| formula | space group | case | functional | remark | result |
|---|---|---|---|---|---|
| diamond cubic elemental silicon | Fd-3m, No. 227 | defect pair of O at an interstitial site and N at a substitutional site, spin-polarized, total moment 0 μB at charge state +1 and 1 μB at charge state 0 | HISS | - | mass-weighted displacement ΔQ between charge states +1 and 0 5.07 amu^½ Å; largest atomic displacement between the +1 and 0 charge states 0.62 Å |
| amorphous gallium zinc oxide with an atomic Ga:Zn ratio of 1:1 | - | O atom (neighbours Ga at 1.87 Å (which has 4 O), Ga at 1.90 Å (3 O), Zn at 2.05 Å (4 O); 2.06 Å from the defect) at an O vacancy (charge 0; the missing O was bonded to 2 Ga and 1 Zn; nearest metals Ga at 1.4 Å, Zn at 1.9 Å, Ga at 2.0 Å, Ga at 3.3 Å and Ga at 3.4 Å) | r2SCAN ΔSCF | not checked against measurements; a learned potential made the glass | ΔBE(O 1s) relative to the O mean in the defect-free film -0.46 eV |
| m-hafnium(IV) oxide | - | defect pair of H at an interstitial site and W incorporated on the Hf sublattice, charge -1, spin 1, about C1 symmetry, nucleus: O with 3 Hf at 2.07 to 2.16 Å and 1 W at 2.67 Å, 2.67 Å from the atom with the most spin | PBEsol on HSE06 geometries | - | ¹⁷O isotropic hyperfine coupling constant -20.0 MHz; electron–nuclear dipolar coupling constant T for ¹⁷O (A∥ = A_iso + 2T) -3.18 MHz; ¹⁷O quadrupole coupling constant 0.34 MHz; atomic spin population (Voronoi partitioning) 0.067 electrons |
| reaction Ni(iPr-amd)2* + H* → Ni(iPr-amd)* + HiPr-amd* on Ni/Si-terminated NiSi(111) | - | HiPr-amd: N,N'-diisopropylacetamidine, iPr-amd: N,N'-diisopropylacetamidinate | harmonic transition-state theory on optB88-vdW//rev-vdW-DF2 | the same calculation in rev-vdW-DF2 missed its lab check on barriers; the surface itself rearranges | log10 k_fwd (s⁻¹ per site, unit coverages) at 200 °C 2.8; log10 k_fwd (s⁻¹ per site, unit coverages) at 300 °C 4.8; log10 k_fwd (s⁻¹ per site, unit coverages) at 400 °C 6.1; log10 of the reverse reaction rate per site in s⁻¹ at unit coverages and 300 °C -12.1 |
| interstitial gallium near the interface between amorphous Al2O3 and the underlying amorphous InGaZn4O7 | - | 6.7 Å into the amorphous InGaZn4O7 from interface 2, bonded to 5 O at charge +3 | r2SCAN | one site in one model; shallow levels aren't counted; includes a wider rearrangement of the stack; the defect moves or rebonds away from this site | charge state stable throughout the band gap of amorphous InGaZn4O7 3 e |
| the reaction CH3O* → CH3* + O* on Si/Ti-terminated C54-TiSi2(131) (axes a < b < c) | - | - | optB88-vdW//rev-vdW-DF2 | not checked against measurements | reaction energy E_rxn, non-interacting separate adsorbates -1.13 eV |
| amorphous In-Zn oxide (In:Zn = 1:2) | - | O atom (neighbours Zn at 1.97 Å (which has 4 O), Zn at 1.97 Å (5 O), In at 2.16 Å (5 O), In at 2.21 Å (5 O); 3.61 Å from the defect) at an O vacancy (charge +2; the missing O was bonded to 2 In and 2 Zn; nearest metals Zn at 2.1 Å, Zn at 2.3 Å, In at 2.4 Å, In at 2.4 Å and Zn at 2.8 Å) | HSE06 ΔSCF on r2SCAN geometries | not checked against measurements; a learned potential made the glass; includes a lasting rearrangement of the glass; without the cell's charged background, about 0.2 eV higher per unit of positive charge | ΔBE(O 1s) relative to the O mean in the defect-free film -0.11 eV |
| 4H-SiC (space group P6₃mc) in which V replaces 6.25% of the Si atoms (3.0×10²¹ cm⁻³) | - | periodic array of neutral dopants, site beside 4 C (quasi-cubic), at the undoped r2SCAN lattice, no spin-orbit coupling | HSE06 on r2SCAN geometries | not checked against measurements | calculated mean energy of the second-lowest majority-spin V d gap level relative to the VBM 1.94 eV; calculated bottom of the second-lowest majority-spin V d level in the gap (above the valence band edge) 1.91 eV; calculated top of the second-lowest majority-spin V d level in the gap (above the valence band edge) 1.99 eV; filling of the second-lowest in-gap V d level (majority spin) 0.0 %; share on V of the second-lowest majority-spin V d level in the gap 80 % |
| zinc-blende aluminum monophosphide | F-43m, No. 216 | Zn at an interstitial site, +2 charge state, excluding phonon scattering by free carriers | PBEsol (partly with r2SCAN force constants) + T-matrix and Boltzmann transport | the same calculation in r2SCAN missed its lab check on dopants that give free carriers; the defect's scattering is probably a little low | n_defect for a 10% reduction in κL at 300 K 5e+18 cm^-3; n_defect for a 50% reduction in κL at 300 K 8e+19 cm^-3 |
| amorphous InGaZnO4 (cooled at 3 K/ps) | - | O atom (bonded to 1 In, 1 Ga and 1 Zn; 3.33 Å from the defect) at interstitial H (charge -1; as H on metal; nearest metals In at 1.8 Å, Zn at 2.5 Å, Ga at 2.9 Å, In at 3.1 Å and Ga at 3.1 Å) | r2SCAN | not checked against measurements; a learned potential made the glass; usually not the lowest form at this charge; includes a lasting rearrangement of the glass; without the cell's charged background, about 0.2 eV higher per unit of positive charge; with the core hole its sign may differ | initial-state contribution to the O 1s binding energy shift from the average over O atoms in the defect-free film -0.53 eV; ΔEB(O 1s, initial state) with respect to the same site in the defect-free cell -0.14 eV |
| monoclinic zirconium(IV) oxide | P2_1/c, No. 14 | Zn incorporated on the Zr sublattice, spin-polarized, total moment 0 μB at charge state 0 and 1 μB at charge state -1 | HISS | one charge is never the lowest (negative U); one vibration describes it poorly; from an extrapolated curve; such barriers missed their lab check, and real ones can be far lower | electron capture barrier Eb (classical, CCD, initial charge state q = 0) 0.05 eV; Marcus barrier for electron capture in charge state 0 0.01 eV |
| wurtzite aluminium nitride | P6_3mc, No. 186 | defect pair of Zr incorporated on the Al sublattice and S incorporated on the N sublattice, charge -1, spin 1/2, about C1 symmetry, nucleus: Al with 4 N at 1.83 to 1.91 Å, 3.12 Å from the atom with the most spin | HSE06 | the ground state is unsure; the isotropic part lacks core polarization | aluminum-27 A-tensor principal value closest to zero 8.00 MHz; intermediate-magnitude principal component of A(²⁷Al) 8.66 MHz; largest-magnitude principal value of the ²⁷Al hyperfine tensor 11.4 MHz |
| B-diniobium pentoxide | C2/c, No. 15 | B incorporated on the O sublattice, occupying 8f with 2 Nb neighbours at an average 1.94 Å | r2SCAN | - | shortest B–O separation, defect charge +5 1.35 Å; B off-site displacement, q = +5 1.84 Å; shortest B–O separation, defect charge +4 1.37 Å; B off-site displacement, q = +4 1.85 Å |
| gaseous Mo(NtBu)2(OH)2 | - | name: bis(tert-butylimido)dihydroxomolybdenum | binary-encounter-Bethe (BEB) theory on G0W0 levels//ωB97X-D3(BJ) | not checked against measurements | peak electron-impact TICS 37.1 Å²; energy of the electron-impact ionisation cross-section maximum 76 eV |
| unpassivated InP(110) surface | - | etch step HCl(g) → Cl (on 1 In) + H (on 1 P) (HCl splitting its H-Cl bond, starting over In and P), A_cell = 1.47 nm² | rev-vdW-DF2//r2SCAN+rVV10 | not checked against measurements | E_ads = E(surface + reactant) − E(surface) − E(reactant) -0.30 eV; product energy relative to the separated reactants -1.25 eV; E_product,min − E_reactants for the same dissociation, product bonding not necessarily as written -1.37 eV |
| scission of surface-bound CH2C into surface-bound CH2 and a carbon adatom on Rh(100) | - | - | r2SCAN+rVV10//rev-vdW-DF2 | not checked against measurements | reaction energy E_rxn, non-interacting separate adsorbates -0.40 eV |
| O vacancy decorated with 2 F atoms near the (001) interface of monoclinic HfO2 on amorphous SiO2 | - | m-HfO2 side of interface 1, defect-interface separation 5.9 Å | r2SCAN | one site in one model; its depth differs with its charge; not checked against measurements | binding energy (positive if bound) relative to 2 separate atoms of interstitial F 3.4 Å into the monoclinic HfO2 (Fermi level at the VBM of monoclinic HfO2) 5.62 eV; binding energy (positive if bound) relative to 2 separate atoms of interstitial F 3.4 Å into the monoclinic HfO2 (Fermi level at mid-gap of monoclinic HfO2) 4.95 eV; binding energy (positive if bound) relative to 2 separate atoms of interstitial F 3.4 Å into the monoclinic HfO2 (Fermi level at the CBM of monoclinic HfO2) 1.90 eV |
| bare α-quartz SiO2(0001), closed by siloxane bridges | - | reaction SiH(NMe2)3 → SiH(NMe2)2* + NMe2* (dissociative adsorption), 1.44 nm² cell | r2SCAN+rVV10 | charges from the smooth valence density | q_Bader(reacting O) at the TS -1.62 e; q_Bader(reacting N) at the TS -1.53 e |
| an O vacancy with added 2 H near the interface of HfO2 on Si(001) | - | 6.5 Å into the amorphous HfO2 from interface 1, the upper (001) face of Si against HfO2 | r2SCAN | one site in one model; a lower structure may be missing; not checked against measurements | passivation energy relative to H2 molecules (negative if exothermic) with the Fermi level at Si midgap -0.89 eV |
| Hf0.5Zr0.5O2 (polar orthorhombic Pca2₁) doped with Al on 12.5% of the cation sublattice and charge-balanced by vacancies on 3.12% of O sites | - | coherent with the (111) plane of the polar phase at 0% biaxial strain, in its own most stable orientation, one SQS supercell (Hf14Zr14Al4O62) | PBEsol | not checked against measurements; the polar phase is strongly distorted; a more distorted form of the stress-free polar phase is lower; the best-oriented polar phase is strongly distorted | energy relative to the polar orthorhombic Pca2_1 film 0.0 meV per formula unit |
| aqueous cleavage of the Si-P bond of Si(OH)3-PH2 (a cluster model of phosphorus-doped silicon) by F⁻ | - | 3 extra explicit H2O, [etchant] = 1 M, associative pathway | r2SCAN-D4/SMD//B3LYP-D4 | this method missed its lab check | ΔGRC relative to isolated reactants (T = 25 °C) 2.6 kJ/mol; free energy of the Si–F bond-forming transition state TS1 relative to the isolated reactants at 25 °C 32.9 kJ/mol; relative free energy ΔG of the adduct IM1 at 25 °C (separated reactants taken as zero) 22.7 kJ/mol; free energy of the second transition state (Si–P bond breaking) relative to the isolated reactants at 25 °C 29.0 kJ/mol; second-intermediate free energy referenced to the free reactants (bond broken, entering group bonded to the centre, 25 °C) -1.9 kJ/mol; Gibbs free energy of TS3 (H transfer) relative to the separated reactants at 25 °C -3.0 kJ/mol |
| amorphous indium zinc oxide with an atomic In:Zn ratio of 1:1 | - | O atom (bonded to 3 In and 1 Zn; 2.87 Å from the defect) at an O vacancy with one H 4.1 Å away (charge -1; as H on metal; the missing O was bonded to 2 In and 2 Zn; the metals nearest to the vacant site are Zn at 1.6 Å, In at 1.8 Å, In at 2.5 Å, In at 3.1 Å and Zn at 3.3 Å) | HSE06 on r2SCAN geometries | such values missed their lab check; a learned potential made the glass; metals trap two of the electrons, and in HSE06 such forms are almost never as stable as charge +1 | ¹⁷O quadrupole coupling constant (C_Q) -2.00 MHz |
| O vacancy close to the o-Hf0.5Zr0.5O2(100)/a-Al2O3 heterointerface | - | d = 5.8 Å from interface 2 into the orthorhombic Hf0.5Zr0.5O2 layer, nearest neighbours 2 Hf, 1 Zr | r2SCAN | one site in one model; shallow levels aren't counted | favored charge state at EF = EV of orthorhombic Hf0.5Zr0.5O2 2 e; stable charge state (EF at CBM of orthorhombic Hf0.5Zr0.5O2) 0.00 e |
| a-InGaZnO (In:Ga:Zn = 3:1:1) | - | O atom (bonded to 2 In, 1 Ga and 1 Zn at 1.90 to 2.33 Å), sample 8, generated by quenching, no defect introduced | HSE06 on r2SCAN geometries | such values missed their lab check; a learned potential made the glass | ¹⁷O quadrupole coupling constant (C_Q) 3.06 MHz |